Simulation summary

compound; space group; method; volume [Å³ per atom]
SmCd2Ga2; I4/mmm; r2SCAN meta-GGA; 21
Eu3PI3; P21/m; r2SCAN+rVV10; 36
Rb2LuYO4; Pnnm; HSE06 hybrid DFT; 17
InAlP2; I-42d; r2SCANh; 23